Relaxed structures from a DFT study of HCO adsorbed on Rh(111) precovered with 1.9 (MeCp) per nm²

They can include metastable forms and reference structures, such as a clean host or a free molecule. Learned potentials proposed many of the starting structures, and made any amorphous part.

A slab (C19H22ORh100), relaxed in rev-vdW-DF2 with the first 50 atoms held:
142
Lattice="13.4753 0 0 -6.7377 11.67 0 0 0 25" pbc="T T F"
Rh 0 1.556 6
Rh 2.695 1.556 6
Rh 5.39 1.556 6
Rh 8.085 1.556 6
Rh 10.78 1.556 6
Rh -1.347 3.89 6
Rh 1.348 3.89 6
Rh 4.043 3.89 6
Rh 6.738 3.89 6
Rh 9.433 3.89 6
Rh -2.695 6.224 6
Rh 0 6.224 6
Rh 2.695 6.224 6
Rh 5.39 6.224 6
Rh 8.085 6.224 6
Rh -4.043 8.558 6
Rh -1.347 8.558 6
Rh 1.348 8.558 6
Rh 4.043 8.558 6
Rh 6.738 8.558 6
Rh -5.39 10.892 6
Rh -2.695 10.892 6
Rh 0 10.892 6
Rh 2.695 10.892 6
Rh 5.39 10.892 6
Rh 1.348 0.778 8.2
Rh 4.043 0.778 8.2
Rh 6.738 0.778 8.2
Rh 9.433 0.778 8.2
Rh 12.128 0.778 8.2
Rh 0 3.112 8.2
Rh 2.695 3.112 8.2
Rh 5.39 3.112 8.2
Rh 8.085 3.112 8.2
Rh 10.78 3.112 8.2
Rh -1.347 5.446 8.2
Rh 1.348 5.446 8.2
Rh 4.043 5.446 8.2
Rh 6.738 5.446 8.2
Rh 9.433 5.446 8.2
Rh -2.695 7.78 8.2
Rh 0 7.78 8.2
Rh 2.695 7.78 8.2
Rh 5.39 7.78 8.2
Rh 8.085 7.78 8.2
Rh -4.043 10.114 8.2
Rh -1.347 10.114 8.2
Rh 1.348 10.114 8.2
Rh 4.043 10.114 8.2
Rh 6.738 10.114 8.2
Rh 10.77 0.003 10.377
Rh -1.344 2.339 10.376
Rh 1.356 2.327 10.358
Rh 4.043 2.327 10.366
Rh 6.731 2.326 10.354
Rh 9.432 2.342 10.358
Rh -0.009 4.659 10.381
Rh 2.697 4.674 10.351
Rh 5.391 4.654 10.358
Rh 8.09 4.67 10.365
Rh 10.78 4.667 10.375
Rh -4.027 7.001 10.378
Rh -1.359 6.994 10.372
Rh 1.346 7.003 10.367
Rh 4.055 7.006 10.389
Rh 6.73 6.995 10.374
Rh -5.392 9.345 10.374
Rh -2.693 9.349 10.37
Rh 0.009 9.327 10.361
Rh 2.698 9.335 10.376
Rh 5.379 9.334 10.363
Rh -6.728 11.655 10.381
Rh -4.04 11.668 10.376
Rh -1.35 11.659 10.371
Rh 1.368 11.661 10.38
Rh 5.417 1.544 12.495
Rh 10.77 1.542 12.507
Rh -0.008 1.569 12.499
Rh 8.086 1.568 12.522
Rh 1.377 3.884 12.516
Rh 0.016 6.234 12.509
Rh 2.68 6.197 12.501
Rh 8.074 6.247 12.496
Rh -4.041 8.55 12.503
Rh -1.34 8.554 12.513
Rh 6.743 8.569 12.51
Rh -0.008 10.888 12.499
Rh 5.402 10.902 12.504
Rh 2.691 1.57 12.603
Rh 4.045 3.883 12.634
Rh 6.731 3.864 12.636
Rh 9.406 3.886 12.598
Rh 5.406 6.256 12.577
Rh 1.331 8.55 12.618
Rh -1.339 3.879 12.687
Rh -2.71 6.234 12.737
Rh 4.046 8.556 12.668
Rh -5.401 10.9 12.75
Rh -2.678 10.887 12.689
Rh 2.681 10.904 12.751
C 5.393 4.267 14.167
O 5.403 5.515 14.538
C 2.727 1.004 14.642
C 9.901 4.169 14.638
C 1.882 8.806 14.646
C 3.924 0.138 14.678
C 11.242 3.553 14.678
C -1.238 4.591 14.724
C -1.947 5.887 14.75
C 3.236 8.214 14.673
C 4.207 9.273 14.713
C -3.229 10.431 14.727
C 1.555 0.1 14.767
C 10.109 5.636 14.756
C 2.063 10.277 14.769
C -4.707 10.411 14.76
C 3.476 10.556 14.755
H 4.89 0.502 15.034
H 11.398 2.533 15.036
H 5.383 3.526 14.998
H 8.079 6.365 15.049
H 3.438 7.195 15.011
H -0.064 1.503 15.056
H -0.23 4.471 15.127
H 5.223 9.158 15.095
H -2.624 9.616 15.128
H 0.03 10.935 15.076
H 2.728 1.951 15.195
H 9.074 3.706 15.19
H -1.492 6.786 15.171
H 1.073 8.325 15.213
H -5.27 9.576 15.185
H 3.91 11.464 15.179
H 7.995 0.522 15.391
H -4.114 7.559 15.402
H 6.251 11.478 15.426
C 0.316 0.556 15.481
C 9.098 6.494 15.461
C 1.043 11.117 15.481
H 0.553 0.742 16.546
H 9.054 6.203 16.528
H 1.025 10.845 16.554

A slab (C19H22ORh100), relaxed in rev-vdW-DF2 with the first 50 atoms held:
142
Lattice="13.4753 0 0 -6.7377 11.67 0 0 0 25" pbc="T T F"
Rh 0 1.556 6
Rh 2.695 1.556 6
Rh 5.39 1.556 6
Rh 8.085 1.556 6
Rh 10.78 1.556 6
Rh -1.347 3.89 6
Rh 1.348 3.89 6
Rh 4.043 3.89 6
Rh 6.738 3.89 6
Rh 9.433 3.89 6
Rh -2.695 6.224 6
Rh 0 6.224 6
Rh 2.695 6.224 6
Rh 5.39 6.224 6
Rh 8.085 6.224 6
Rh -4.043 8.558 6
Rh -1.347 8.558 6
Rh 1.348 8.558 6
Rh 4.043 8.558 6
Rh 6.738 8.558 6
Rh -5.39 10.892 6
Rh -2.695 10.892 6
Rh 0 10.892 6
Rh 2.695 10.892 6
Rh 5.39 10.892 6
Rh 1.348 0.778 8.2
Rh 4.043 0.778 8.2
Rh 6.738 0.778 8.2
Rh 9.433 0.778 8.2
Rh 12.128 0.778 8.2
Rh 0 3.112 8.2
Rh 2.695 3.112 8.2
Rh 5.39 3.112 8.2
Rh 8.085 3.112 8.2
Rh 10.78 3.112 8.2
Rh -1.347 5.446 8.2
Rh 1.348 5.446 8.2
Rh 4.043 5.446 8.2
Rh 6.738 5.446 8.2
Rh 9.433 5.446 8.2
Rh -2.695 7.78 8.2
Rh 0 7.78 8.2
Rh 2.695 7.78 8.2
Rh 5.39 7.78 8.2
Rh 8.085 7.78 8.2
Rh -4.043 10.114 8.2
Rh -1.347 10.114 8.2
Rh 1.348 10.114 8.2
Rh 4.043 10.114 8.2
Rh 6.738 10.114 8.2
Rh 0.001 0.009 10.355
Rh 5.391 0 10.373
Rh 8.083 0 10.364
Rh 1.348 2.341 10.374
Rh 4.058 2.325 10.368
Rh 6.73 2.336 10.378
Rh 9.442 2.323 10.375
Rh 12.117 2.341 10.393
Rh -2.682 4.662 10.368
Rh 0 4.665 10.371
Rh 2.686 4.655 10.369
Rh 5.389 4.679 10.367
Rh 8.088 4.677 10.375
Rh -1.342 7.005 10.365
Rh 1.339 6.997 10.368
Rh 4.046 6.988 10.371
Rh 6.74 6.997 10.377
Rh 9.423 6.989 10.384
Rh -2.703 9.346 10.379
Rh 0 9.344 10.358
Rh 2.703 9.33 10.355
Rh 5.392 9.327 10.366
Rh 8.077 9.328 10.362
Rh -4.028 11.657 10.38
Rh 4.045 11.658 10.359
Rh 0.01 1.532 12.499
Rh 2.682 1.559 12.499
Rh 8.096 1.582 12.503
Rh 4.038 3.884 12.507
Rh 6.736 3.882 12.507
Rh 9.431 3.898 12.514
Rh -2.709 6.23 12.505
Rh 2.702 6.225 12.504
Rh -1.347 8.539 12.506
Rh 4.013 8.542 12.496
Rh -4.034 8.571 12.507
Rh 1.348 8.562 12.521
Rh -5.418 10.884 12.518
Rh 10.759 1.586 12.583
Rh -0.002 6.25 12.617
Rh 6.743 8.566 12.611
Rh 0.021 10.882 12.576
Rh 2.699 10.865 12.633
Rh 5.386 10.879 12.627
Rh 5.393 1.567 12.699
Rh -1.353 3.897 12.698
Rh 1.365 3.894 12.691
Rh 5.368 6.216 12.687
Rh 8.093 6.228 12.746
Rh -2.707 10.884 12.741
C 4.045 11.247 14.163
O 10.769 0.824 14.536
C 6.715 7.968 14.647
C -0.401 11.178 14.623
C 6.137 0.973 14.68
C 4.726 1.248 14.739
C -0.706 3.432 14.725
C 0.771 3.452 14.723
C -1.159 4.794 14.691
C 1.196 4.824 14.678
C 0.007 5.717 14.665
C 5.908 5.733 14.72
C 5.507 7.115 14.681
C -1.75 10.585 14.711
C 7.384 5.694 14.752
C 7.878 7.047 14.769
C -2.744 11.626 14.794
H 6.914 1.65 15.04
H 4.541 7.483 15.033
H -3.907 8.375 15.038
H 4.051 10.505 14.992
H -1.284 2.591 15.112
H 1.363 2.637 15.142
H 5.297 4.92 15.115
H -2.127 5.114 15.082
H 2.159 5.176 15.057
H -1.91 9.577 15.1
H 1.937 0.53 15.184
H 4.295 2.16 15.161
H 7.935 4.846 15.164
H 6.722 8.91 15.211
H 0.438 10.719 15.158
H -0.912 7.528 15.413
H 0.866 7.581 15.372
H -3.586 6.682 15.476
C 9.124 7.471 15.491
H -4.453 10.489 15.479
C -0.001 6.93 15.569
C -4.035 11.502 15.558
H 8.882 7.707 16.545
H 2.879 0.053 16.628
H 0.029 6.618 16.631

A slab (C19H22ORh100), relaxed in rev-vdW-DF2 with the first 50 atoms held:
142
Lattice="13.4753 0 0 -6.7377 11.67 0 0 0 25" pbc="T T F"
Rh 0 1.556 6
Rh 2.695 1.556 6
Rh 5.39 1.556 6
Rh 8.085 1.556 6
Rh 10.78 1.556 6
Rh -1.347 3.89 6
Rh 1.348 3.89 6
Rh 4.043 3.89 6
Rh 6.738 3.89 6
Rh 9.433 3.89 6
Rh -2.695 6.224 6
Rh 0 6.224 6
Rh 2.695 6.224 6
Rh 5.39 6.224 6
Rh 8.085 6.224 6
Rh -4.043 8.558 6
Rh -1.347 8.558 6
Rh 1.348 8.558 6
Rh 4.043 8.558 6
Rh 6.738 8.558 6
Rh -5.39 10.892 6
Rh -2.695 10.892 6
Rh 0 10.892 6
Rh 2.695 10.892 6
Rh 5.39 10.892 6
Rh 1.348 0.778 8.2
Rh 4.043 0.778 8.2
Rh 6.738 0.778 8.2
Rh 9.433 0.778 8.2
Rh 12.128 0.778 8.2
Rh 0 3.112 8.2
Rh 2.695 3.112 8.2
Rh 5.39 3.112 8.2
Rh 8.085 3.112 8.2
Rh 10.78 3.112 8.2
Rh -1.347 5.446 8.2
Rh 1.348 5.446 8.2
Rh 4.043 5.446 8.2
Rh 6.738 5.446 8.2
Rh 9.433 5.446 8.2
Rh -2.695 7.78 8.2
Rh 0 7.78 8.2
Rh 2.695 7.78 8.2
Rh 5.39 7.78 8.2
Rh 8.085 7.78 8.2
Rh -4.043 10.114 8.2
Rh -1.347 10.114 8.2
Rh 1.348 10.114 8.2
Rh 4.043 10.114 8.2
Rh 6.738 10.114 8.2
Rh 2.694 0 10.373
Rh 10.771 0.004 10.377
Rh -1.341 2.342 10.383
Rh 1.367 2.324 10.372
Rh 4.036 2.328 10.38
Rh 6.73 2.326 10.353
Rh 9.432 2.343 10.36
Rh -2.695 4.666 10.376
Rh -0.005 4.659 10.378
Rh 2.698 4.675 10.351
Rh 5.392 4.654 10.357
Rh 8.09 4.669 10.366
Rh -4.03 6.999 10.371
Rh -1.36 6.992 10.373
Rh 1.345 7.004 10.367
Rh 4.055 7.007 10.388
Rh 6.73 6.993 10.373
Rh -5.395 9.347 10.375
Rh -2.693 9.342 10.359
Rh 0.008 9.328 10.362
Rh 2.696 9.336 10.376
Rh 5.378 9.334 10.364
Rh -6.732 11.661 10.376
Rh -1.349 11.664 10.362
Rh 1.368 11.661 10.38
Rh 5.415 1.544 12.498
Rh 10.773 1.546 12.509
Rh -0.01 1.565 12.503
Rh 8.083 1.57 12.523
Rh 1.38 3.891 12.511
Rh 0.017 6.236 12.51
Rh 2.68 6.202 12.502
Rh 8.071 6.244 12.495
Rh -4.041 8.546 12.5
Rh -1.348 8.559 12.515
Rh 6.741 8.564 12.508
Rh -0.016 10.893 12.501
Rh 5.401 10.903 12.505
Rh 4.047 3.893 12.633
Rh 6.732 3.867 12.636
Rh 9.412 3.88 12.604
Rh 5.404 6.26 12.576
Rh 1.326 8.556 12.621
Rh -2.684 10.87 12.584
Rh 2.708 1.561 12.732
Rh -1.335 3.886 12.692
Rh -2.72 6.239 12.727
Rh 4.041 8.559 12.667
Rh -5.4 10.887 12.713
Rh 2.681 10.91 12.744
C 5.395 4.274 14.166
O 5.401 5.524 14.537
C 9.933 4.151 14.642
C 1.874 8.843 14.648
C -3.152 11.077 14.623
C 1.292 0.001 14.75
C 3.469 0.878 14.699
C 11.306 3.598 14.688
C -1.229 4.688 14.717
C -1.999 5.946 14.745
C 3.219 8.231 14.674
C 4.207 9.274 14.711
C -4.538 10.56 14.691
C 3.496 10.568 14.747
C 2.083 1.256 14.797
C 10.073 5.625 14.753
C 2.078 10.313 14.766
H 5.396 3.539 15.002
H 8.015 6.295 15.025
H 3.405 7.209 15.013
H 4.285 1.502 15.072
H 11.514 2.595 15.065
H -0.215 4.631 15.112
H 5.222 9.147 15.093
H -4.774 9.563 15.067
H 0.061 11.05 15.061
H 9.13 3.655 15.2
H -1.587 6.867 15.163
H 1.058 8.376 15.216
H -2.353 10.563 15.169
H 3.95 11.47 15.163
H -6.454 11.622 15.168
H 0.541 2.662 15.325
H 8.073 0.576 15.402
H 2.191 3.34 15.38
H -4.212 7.514 15.415
C 9.025 6.443 15.451
C 1.078 11.18 15.477
C 1.588 2.442 15.577
H 8.973 6.133 16.513
H 1.039 10.897 16.547
H 1.636 2.22 16.66

A slab (C19H22ORh100), relaxed in rev-vdW-DF2 with the first 50 atoms held:
142
Lattice="13.4753 0 0 -6.7377 11.67 0 0 0 25" pbc="T T F"
Rh 0 1.556 6
Rh 2.695 1.556 6
Rh 5.39 1.556 6
Rh 8.085 1.556 6
Rh 10.78 1.556 6
Rh -1.347 3.89 6
Rh 1.348 3.89 6
Rh 4.043 3.89 6
Rh 6.738 3.89 6
Rh 9.433 3.89 6
Rh -2.695 6.224 6
Rh 0 6.224 6
Rh 2.695 6.224 6
Rh 5.39 6.224 6
Rh 8.085 6.224 6
Rh -4.043 8.558 6
Rh -1.347 8.558 6
Rh 1.348 8.558 6
Rh 4.043 8.558 6
Rh 6.738 8.558 6
Rh -5.39 10.892 6
Rh -2.695 10.892 6
Rh 0 10.892 6
Rh 2.695 10.892 6
Rh 5.39 10.892 6
Rh 1.348 0.778 8.2
Rh 4.043 0.778 8.2
Rh 6.738 0.778 8.2
Rh 9.433 0.778 8.2
Rh 12.128 0.778 8.2
Rh 0 3.112 8.2
Rh 2.695 3.112 8.2
Rh 5.39 3.112 8.2
Rh 8.085 3.112 8.2
Rh 10.78 3.112 8.2
Rh -1.347 5.446 8.2
Rh 1.348 5.446 8.2
Rh 4.043 5.446 8.2
Rh 6.738 5.446 8.2
Rh 9.433 5.446 8.2
Rh -2.695 7.78 8.2
Rh 0 7.78 8.2
Rh 2.695 7.78 8.2
Rh 5.39 7.78 8.2
Rh 8.085 7.78 8.2
Rh -4.043 10.114 8.2
Rh -1.347 10.114 8.2
Rh 1.348 10.114 8.2
Rh 4.043 10.114 8.2
Rh 6.738 10.114 8.2
Rh -0.001 0.006 10.353
Rh 5.394 0 10.377
Rh 8.081 -0.001 10.371
Rh 1.349 2.343 10.375
Rh 4.057 2.329 10.366
Rh 6.734 2.335 10.372
Rh 9.44 2.321 10.378
Rh 12.119 2.334 10.387
Rh -2.687 4.667 10.356
Rh 0.001 4.665 10.373
Rh 2.68 4.657 10.369
Rh 5.386 4.679 10.366
Rh 8.087 4.678 10.375
Rh -1.336 7.004 10.37
Rh 1.335 6.997 10.376
Rh 4.045 6.986 10.372
Rh 6.739 6.998 10.376
Rh 9.423 6.99 10.385
Rh -2.696 9.341 10.369
Rh 2.702 9.328 10.354
Rh 5.393 9.327 10.364
Rh 8.079 9.328 10.362
Rh 0.004 9.357 10.374
Rh -4.037 11.663 10.366
Rh 4.044 11.656 10.36
Rh 0.009 1.527 12.498
Rh 2.683 1.556 12.501
Rh 8.099 1.578 12.501
Rh 4.033 3.886 12.506
Rh 6.737 3.889 12.499
Rh 9.437 3.903 12.514
Rh -2.707 6.232 12.504
Rh 2.699 6.222 12.504
Rh -1.345 8.547 12.501
Rh 4.017 8.54 12.496
Rh -4.027 8.58 12.508
Rh 1.358 8.571 12.519
Rh -5.404 10.885 12.521
Rh 10.768 1.596 12.593
Rh -1.353 3.895 12.593
Rh 6.744 8.57 12.606
Rh -2.704 10.885 12.637
Rh 2.712 10.86 12.623
Rh 5.39 10.881 12.63
Rh 5.385 1.581 12.678
Rh 1.348 3.864 12.729
Rh 0.002 6.239 12.702
Rh 5.37 6.216 12.688
Rh 8.099 6.233 12.745
Rh 0.013 10.884 12.721
C 4.057 11.257 14.162
O 10.761 0.833 14.54
C -0.874 4.166 14.637
C 6.706 7.98 14.644
C 6.898 0.106 14.728
C 4.736 1.037 14.683
C 6.136 1.369 14.7
C -0.69 5.631 14.691
C 5.926 5.736 14.72
C 0.717 5.927 14.73
C 5.508 7.113 14.679
C -2.15 11.235 14.656
C 0.483 3.57 14.751
C 1.445 4.642 14.753
C 7.402 5.715 14.752
C 7.88 7.074 14.767
C -0.773 10.68 14.763
H 0.007 1.467 15.023
H 4.539 7.469 15.035
H 4.058 10.513 14.991
H 7.913 0.051 15.128
H 3.95 1.696 15.056
H 6.551 2.302 15.085
H 5.323 4.916 15.117
H -1.466 6.299 15.066
H 1.147 6.844 15.135
H -3.934 8.442 15.054
H -1.135 8.57 15.082
H -1.706 3.694 15.176
H 2.448 4.554 15.177
H 7.965 4.876 15.169
H 6.706 8.925 15.201
H -2.954 10.769 15.241
H 1.708 1.887 15.364
C 0.672 2.247 15.437
H 0.54 9.092 15.41
H -3.579 6.74 15.463
C 9.119 7.517 15.49
C -0.516 9.39 15.487
H 0.41 2.355 16.507
H 8.872 7.729 16.548
H -0.774 9.508 16.557

A slab (C18H21Rh100), relaxed in rev-vdW-DF2 with the first 50 atoms held:
139
Lattice="13.4753 0 0 -6.7377 11.67 0 0 0 25" pbc="T T F"
Rh 0 1.556 6
Rh 2.695 1.556 6
Rh 5.39 1.556 6
Rh 8.085 1.556 6
Rh 10.78 1.556 6
Rh -1.347 3.89 6
Rh 1.348 3.89 6
Rh 4.043 3.89 6
Rh 6.738 3.89 6
Rh 9.433 3.89 6
Rh -2.695 6.224 6
Rh 0 6.224 6
Rh 2.695 6.224 6
Rh 5.39 6.224 6
Rh 8.085 6.224 6
Rh -4.043 8.558 6
Rh -1.347 8.558 6
Rh 1.348 8.558 6
Rh 4.043 8.558 6
Rh 6.738 8.558 6
Rh -5.39 10.892 6
Rh -2.695 10.892 6
Rh 0 10.892 6
Rh 2.695 10.892 6
Rh 5.39 10.892 6
Rh 1.348 0.778 8.2
Rh 4.043 0.778 8.2
Rh 6.738 0.778 8.2
Rh 9.433 0.778 8.2
Rh 12.128 0.778 8.2
Rh 0 3.112 8.2
Rh 2.695 3.112 8.2
Rh 5.39 3.112 8.2
Rh 8.085 3.112 8.2
Rh 10.78 3.112 8.2
Rh -1.347 5.446 8.2
Rh 1.348 5.446 8.2
Rh 4.043 5.446 8.2
Rh 6.738 5.446 8.2
Rh 9.433 5.446 8.2
Rh -2.695 7.78 8.2
Rh 0 7.78 8.2
Rh 2.695 7.78 8.2
Rh 5.39 7.78 8.2
Rh 8.085 7.78 8.2
Rh -4.043 10.114 8.2
Rh -1.347 10.114 8.2
Rh 1.348 10.114 8.2
Rh 4.043 10.114 8.2
Rh 6.738 10.114 8.2
Rh 10.771 0.002 10.379
Rh -1.344 2.338 10.376
Rh 1.352 2.325 10.36
Rh 4.036 2.326 10.363
Rh 6.736 2.326 10.355
Rh 9.437 2.34 10.359
Rh -2.692 4.668 10.375
Rh -0.013 4.661 10.377
Rh 2.691 4.673 10.354
Rh 5.392 4.667 10.356
Rh 8.099 4.666 10.363
Rh -4.021 7.004 10.384
Rh -1.357 6.999 10.373
Rh 1.339 7.006 10.371
Rh 4.042 7.017 10.371
Rh 6.745 7.006 10.354
Rh -5.39 9.348 10.376
Rh -2.694 9.349 10.373
Rh 0.007 9.331 10.363
Rh 2.697 9.337 10.376
Rh 5.379 9.335 10.365
Rh -6.729 11.653 10.383
Rh -4.041 11.668 10.375
Rh -1.35 11.659 10.375
Rh 1.368 11.661 10.379
Rh 10.77 1.543 12.509
Rh -0.008 1.567 12.501
Rh 5.417 1.581 12.508
Rh 8.084 1.571 12.52
Rh 1.367 3.889 12.515
Rh 4.048 3.898 12.525
Rh 6.73 3.887 12.524
Rh 0.016 6.236 12.512
Rh 2.697 6.189 12.51
Rh 5.401 6.213 12.519
Rh 8.055 6.233 12.505
Rh -4.046 8.549 12.507
Rh 6.735 8.546 12.512
Rh -1.341 8.559 12.514
Rh -0.008 10.899 12.502
Rh 5.401 10.894 12.506
Rh 2.694 1.578 12.605
Rh 9.41 3.891 12.611
Rh 1.333 8.55 12.616
Rh -1.34 3.877 12.685
Rh -2.709 6.237 12.74
Rh 4.053 8.536 12.682
Rh -5.402 10.897 12.747
Rh -2.676 10.898 12.685
Rh 2.685 10.902 12.744
C 2.715 1.003 14.641
C 9.927 4.175 14.643
C 1.869 8.82 14.645
C 3.92 0.15 14.677
C 11.267 3.556 14.68
C -1.21 4.592 14.72
C -1.916 5.889 14.747
C 3.22 8.22 14.682
C 4.199 9.272 14.72
C -3.22 10.439 14.724
C 3.475 10.56 14.75
C 1.551 0.088 14.764
C 10.14 5.642 14.761
C 2.061 10.29 14.763
C -4.697 10.404 14.755
H 4.881 0.527 15.03
H 11.423 2.537 15.039
H 3.401 7.203 15.037
H -0.075 1.48 15.072
H -0.2 4.471 15.116
H 8.122 6.388 15.063
H 5.212 9.158 15.109
H -2.606 9.629 15.123
H 0.031 10.959 15.077
H 2.709 1.951 15.194
H 9.102 3.713 15.2
H -1.457 6.789 15.164
H 1.056 8.347 15.212
H -5.252 9.563 15.178
H 3.913 11.467 15.172
H 8.002 0.542 15.379
H -4.064 7.567 15.425
H 6.25 11.449 15.424
C 0.311 0.53 15.486
C 9.14 6.504 15.479
C 1.047 11.139 15.475
H 9.098 6.205 16.544
H 1.034 10.873 16.55
H 0.548 0.705 16.553
